* first transition state in the aqueous cleavage of the Ti-N bond of Ti(OH)3-NHTi(OH)3 (a cluster model of the oxidised surface of a nitride of Ti) by oxalic acid, 3 further explicit waters, etchant at 1 mol/L, a path on which the metal first binds the new group; at this point: Ti-O forms: B3LYP-D4/C-PCM Ti-N distance (bond to the leaving group) 2.138 Å, magnitude of the imaginary frequency 91 cm-1, Ti-O distance (forming bond) 2.894 Å, angle between the forming bond and the bond to the leaving group 84 degrees
* MgO (space group Fm-3m), Mn on Mg's site, net spin 4 μB at charge +1 and 5 μB at charge 0: HISS (remark: this method missed its lab check) transition level above valence band (+1/0) 3.04 eV, transition level below conduction band (+1/0) 4.77 eV
* alpha-TeO2 (space group P41212), interstitial Pd: r²SCAN with HSE06 band edges (remark: a lower state may be missing; less sure for a partly filled d or f shell; the host's gap may be too narrow) transition level above valence band (+2/+1) 1.92 eV, transition level below conduction band (+2/+1) 2.25 eV, transition level above valence band (+1/0) 2.17 eV, transition level below conduction band (+1/0) 2.00 eV
* the reaction RhO(cod)* → Rh(cod)* + O* on Rh(100), cod: 1,5-cyclooctadiene: RPBE//rev-vdW-DF2 (remark: the saddle has no imaginary mode on a rigid slab) activation barrier from the adsorbed reactant 0.12 eV
* a-In–Ga–Zn–O with cation ratio In:Ga:Zn = 1:2:1, O atom (bonded to 3 In and 1 Ga; to 2 In and 1 Ga without the defect; 2.92 Å from the defect) at an O vacancy holding two H (charge 0; as two H on metals; the missing O was bonded to 2 In, 1 Ga and 1 Zn; nearest metals Zn at 2.1 Å, In at 2.2 Å, Ga at 2.3 Å, In at 2.4 Å and In at 3.3 Å): LAK on r²SCAN geometries (remark: such values missed their lab check; a learned potential made the glass) quadrupole coupling C_Q of ¹⁷O -2.53 MHz
* antiferrodistortive SrTiO3, Au_Ti center, total magnetic moment 1 μB for q = -2 and 0 μB for q = -3: DD-r²SCAN (remark: one charge is never the lowest (negative U); one vibration describes it poorly; depends on the cell's size; may include a distortion of the host itself; such barriers missed their lab check, and real ones can be far lower) classical capture barrier from the configuration-coordinate curves (electron capture at charge -2) 0.20 eV, Marcus capture barrier (electron capture at charge -2) 0.03 eV, classical capture barrier from the configuration-coordinate curves (hole capture at charge -3) 0.49 eV, Marcus capture barrier (hole capture at charge -3) 0.10 eV
* the reactant complex of the gas-phase ligand exchange Pt(CH3)2(cod) + AlI3 → Pt(CH3)(cod)I + Al(CH3)I2, singlet; cod: 1,5-cyclooctadiene: ωB97X-D3(BJ) entropy at 298 K and 1 bar relative to the separated reactants -188.2 J/(mol K), Pt-Al distance (additional bond between the two reactants) 2.53 Å, Pt-Al Mayer bond order (additional bond between the two reactants) 0.55, C-Al distance (additional bond between the two reactants) 2.90 Å, C-Al Mayer bond order (additional bond between the two reactants) 0.13, total Hirshfeld charge on the first reactant's atoms 0.39 e
* N on Si's site with added H near the interface of SiO2 on Si(001) (model 2), 0.8 Å into the amorphous SiO2 from interface 1: HSE06 (remark: one site in one model; its rebonding leaves an atom further out short of a bond; its depth differs with its charge) net spin moment (charge state +2) 0.00 μB
* hexagonal CrSi2 (space group P6222), C40-type structure: r2SCAN lattice constant a 4.366 Å, lattice constant c 6.313 Å [measured: a = 4.42, c = 6.35 Å (C40)]
* Ru(10-10) with 1.1 F per nm² on its terrace, etch step *RuF3 + *F → RuF4(g) (the Ru is an adatom, and takes F from the terrace), 0.92 nm² cell: r²SCAN+rVV10 (remark: r2SCAN+rVV10's magnetism here may be an artefact; the initial surface has a lower form) zero-point correction to the activation barrier -0.01 eV
* t-ZrO2 (space group P42/nmc) with uncompensated vacancies on 3.12% of the O sublattice, in-plane lattice fixed to that of the (111)-oriented polar phase under +2% biaxial strain, own lowest-energy orientation, Zr32O62 supercell: LDA (remark: the same calculation in r2SCAN+rVV10 missed its lab check) energy relative to the polar Pca21 film 5.0 meV per formula unit
* product complex of the gas-phase ligand exchange Ru(acac)2(CO)2 + AlH3 → RuH(acac)(CO)2 + AlH2(acac), singlet; acac: acetylacetonate: ωB97X-D3(BJ) entropy at 298 K and 1 bar relative to the separated reactants -158.3 J/(mol K), Ru-Al distance (additional bond between the two reactants) 2.73 Å, Ru-Al Mayer bond order (additional bond between the two reactants) 0.31, Ru-H distance (additional bond between the two reactants) 1.77 Å, Ru-H Mayer bond order (additional bond between the two reactants) 0.46, O-Al distance (additional bond between the two reactants) 2.00 Å
* amorphous InGaZnO4 generated with a cooling rate of 270 K/ps, O atom (neighbours Zn at 1.96 Å (which has 4 O), In at 2.10 Å (4 O), In at 2.24 Å (6 O), In at 2.37 Å (6 O)), pristine, quenched model 6, 1 eV broadening, energies calibrated against the measured ZnO peak: r²SCAN with half a core hole (remark: not checked against measurements; a learned potential made the glass) peak cross-section of the O K-edge absorption (1st of 2 peaks) 1.12 Mb, peak cross-section of the O K-edge absorption (2nd of 2 peaks) 0.97 Mb
* Ge(100)-(2×1):H,OH with one of each on every dimer and all OH along the same edge of the row, Cl atom (in Cl3Si; bonded to Si; one of 3 alike) of reacted SiHCl3 (split into Cl3HOSi (with OH from the slab, with no bond to the surface) and H (on Ge)), adsorbed at a surface density of 0.78 × 10¹⁴ per cm²: r²SCAN ΔSCF on r²SCAN+rVV10 geometries (remark: its lab check passed, but had no case like this; other products may be lower) core-level Cl 2p3/2 binding energy (from the vacuum level of the adsorbate-free surface, calibrated to one measured line) 205.05 eV
* 4H-SiC, complex of interstitial C and vanadium replacing Si, 4H polytype, charge +2, spin 1/2, on the quasi-cubic site of Si, about Cs symmetry, nucleus: Si with 4 C at 1.86 to 1.92 Å, 3.55 Å from the atom with the most spin, mean of 2 alike: PBEsol on HSE06 geometries (remark: the isotropic part lacks core polarization) isotropic ²⁹Si hyperfine coupling a -59.1 MHz, axial ²⁹Si hyperfine coupling b (A∥ = a + 2b) -5.64 MHz
* Cu substituting for Ni at the coincidence interface of NiAl(110) with two sheets of graphene, one solute atom per 1.04 nm², matched at 9:20 surface cells, rotated by 30°, graphene strained by 0.8% and -1.2%: RPBE+D4 (remark: the same calculation in r2SCAN missed its lab check; an idealized interface, with no sites tried inside the graphene) Rice-Wang change in the work of separation per solute atom (negative if embrittling) (solute on the NiAl fracture surface) 0.02 eV
* Si3N4/Si(001) interface, N atom (bonded to 1 H at 1.02 Å and 2 Si at 1.71 to 1.76 Å; 3.2 Å from the defect's centre; 0.2 Å into the amorphous Si3N4 from the interface) at interstitial H (charge +1; 0.9 Å into the amorphous Si3N4 from the interface) in a stack: r²SCAN ΔSCF on HSE06 geometries (remark: atoms' shifts narrowly missed their lab check; one small model of the interface; a bond of the stack has broken) core-level N 1s binding-energy shift (relative to the mean line inside the amorphous Si3N4 without the defect) 0.23 eV
* thermal ALD of Pt on Pt(111) from Pt(CH3)3Cp, then N2H4, doses: 10 Pa for 2 s then 100 Pa for 10 s, with 5 s purges: a mean-field microkinetic model on r²SCAN+rVV10//rev-vdW-DF2 (worse than guessing on published processes) (remark: this model missed its lab check; the precursor already loosens a ligand as it lands; the model has no sink for the precursor's carbon, so any that stays limits growth; no growth of Pt, with solid C favoured; that may be false, as this functional puts deposition too far uphill; not yet steady; a gap in growth may be false, as a full layer can jam in the model) net Pt growth per cycle (200 °C) 0.025 atoms/nm²
* amorphous In-Ga-Zn oxide (In:Ga:Zn = 2:3:1), O atom (bonded to 2 In and 1 Ga; 3.29 Å from the defect) at an O vacancy holding one H (charge -1; as H on metal; the missing O was bonded to 2 In and 2 Ga; nearest metals In at 1.6 Å, In at 2.1 Å, Ga at 2.2 Å, Ga at 2.3 Å and Zn at 3.4 Å): r2SCAN (remark: such values missed their lab check; a learned potential made the glass; metals trap two of the electrons, and in HSE06 such forms are almost never as stable as charge +1) quadrupole coupling C_Q of ¹⁷O 3.95 MHz, field-gradient asymmetry η 0.42
* orthorhombic Si2CN4 (space group Aea2), Mn_Si center: DD-RSH-CAM (remark: less sure for a partly filled d or f shell; the carriers may be the host's own; a charge may not be stable; this method missed its lab check) transition level above valence band (+2/+1) 0.78 eV, transition level below conduction band (+2/+1) 6.68 eV
* HfS2 (P-3m1) with P on 1.04% of the S sites (3.1×10²⁰ cm⁻³), layered crystal in bulk form, neutral dopant superlattice, r2SCAN+rVV10 cell parameters of the undoped host, SOC excluded: LAK on r²SCAN+rVV10 geometries (remark: not checked against measurements) shift of the valence band edge on doping (aligned at the host's cores) 0.008 eV, spectral weight kept by the valence band edge 72 %, share of the valence band edge on P 3.9 %, spin splitting of the valence band edge (minority minus majority) -0.047 eV, shift of the conduction band edge on doping (aligned at the host's cores) 0.009 eV, spectral weight kept by the conduction band edge 99 %
* reaction Ir(Me-amd)(CO)2* → Ir(CO)2* + Me-amd* on Ir(111) precovered with 5.6 NH per nm², 1.61 nm² cell, Me-amd: N,N'-dimethylacetamidinate: harmonic transition-state theory on rev-vdW-DF2 (remark: this method missed its lab check on clean surfaces' barriers; the layer has a lower arrangement that the search missed; the layer rearranges into a higher form than its reference, and a lower one may exist; the search may have missed a lower arrangement of the layer; may be too fast, as any rise to the separated fragments isn't counted) log10 of the forward rate constant in s⁻¹ (200 °C) 9.7, log10 of the forward rate constant in s⁻¹ (300 °C) 10.4, log10 of the forward rate constant in s⁻¹ (400 °C) 10.9, log10 of the reaction probability per collision from the gas (300 °C, if the layer doesn't block it) 0.0
* F diffusion along the Σ13 (510)[001] STGB in bcc Mo: RPBE (remark: the same calculation in r2SCAN missed its lab check) segregation energy from its most stable site in bulk Mo (negative if bound) -2.71 eV
* the aqueous equilibrium [Pt(C2HO4)(H2O)3]⁺ ⇌ [Pt(C2O4)(H2O)2] + H2O + H⁺, ligand, in any protonation state: oxalate: ωB97M-V/SMD//B3LYP-D4 with no outer waters and a literature proton hydration energy (remark: this method missed its lab check; the method's mean absolute error on like measurements is 4.1 log units) pKa at 25 °C -8.8, standard Gibbs energy of reaction at 25 °C -50.1 kJ/mol